Simulation summary

DFT-LDA predicts that polar orthorhombic Hf₀.₅Zr₀.₅O₂ (space group Pca2_1) with 6.25% of the cations replaced by Ge and 6.25% by Ce (mechanically free, single Hf₁₄Zr₁₄Ge₂Ce₂O₆₄ SQS, monodomain, long axis as 1, polarization as 3, sign of P taken from the fluorite reference) (remark: not checked against measurements) has a d33,f with in-plane substrate clamping, along c of -5.44 pm/V.
DFT-LDA gives wurtzite-type GaN with magnesium substituted on 8.33% and silicon on 8.33% of the cation sites ((0001) thin film under +2% biaxial strain, one quasirandom Ga₄₀Mg₄Si₄N₄₈ supercell, monodomain state) (remark: the same calculation in r2SCAN+rVV10 missed its lab check) a piezoelectric modulus d33,f of a laterally clamped film along the surface normal of 3.28 pm/V.
GGA-PBEsol gives polar orthorhombic Hf₀.₅Zr₀.₅O₂ (space group Pca2_1) with 6.25% of the cations replaced by Sc and 6.25% by P (mechanically free, single Hf₁₄Zr₁₄Sc₂P₂O₆₄ SQS, monodomain, long axis as 1, polarization as 3, sign of P taken from the fluorite reference) (remark: not checked against measurements; linear only in small strains; functionals disagree widely) a d33,f with in-plane substrate clamping, along c of -1.18 pm/V.